First-principles data

LAK on r2SCAN geometries gives an O atom (neighbours Zn at 1.88 Å (which has 4 O), Zn at 2.02 Å (4 O), Zn at 2.02 Å (4 O), In at 2.30 Å (4 O); 2.54 Å from the defect) at an O vacancy holding two H (charge 0; as two H on metals; the missing O was bonded to 2 In, 1 Ga and 1 Zn; nearest metals In at 2.1 Å, Zn at 2.2 Å, Ga at 2.3 Å, In at 2.6 Å and Zn at 3.0 Å) in amorphous InGaZnO4 (remark: such values missed their lab check; a learned potential made the glass) an oxygen-17 quadrupolar coupling C_Q of 2.97 MHz and an EFG asymmetry parameter η of 0.76.